Simulation summary

## WMoS2Se2 (space group Cm), sheet, 1 layer
DFT-LDA results
IP: 5.72 eV

## InAl2AsSb2 (11-20) (space group No. 156), film thickness 4.4 Å
DFT-LDA results
IP: 5.25 eV

## InBAs2 (11-20) (space group No. 160), film thickness 3.8 Å
DFT-LDA results
IP: 5.49 eV

## InGa2As2Sb (space group P3m1), (11-20) surface, 4.2 Å film
DFT-LDA results
IP: 5.14 eV

## ordered GaTe0.5Se0.5 (space group No. 160), ultrathin sheet, 2L
PBEsol+D3 results
remark: doubtful
IP: 4.83 eV

## ordered Sn0.5Si0.5O2 (100) (space group No. 113), film thickness 11.3 Å
HSE06+D3(BJ)-ATM results
IP: 8.68 eV

## ScAlN2 (space group P4/mmm), (110) surface, 12.8 Å film
DFT-LDA results
IP: 3.87 eV

## In3Ga3S2Se4 (space group No. 8), ultrathin sheet, number of layers: 1
PBE+D3 results
IP: 5.91 eV